Calculated properties

- orthorhombic Ag2CuBi (space group Pmm2): DFT (PBE) formation energy per atom 0.1 eV atom⁻¹
- K2NiF4-type Sr2MnO4: DFT-LDA hole eff. mass (directional harmonic avg.) 2.932 m_e, maximum local spin moment 2.398 μB; vs experiment: ordered moment 2.42 μB (K2NiF4 type, for Mn, along c, neutron diffraction)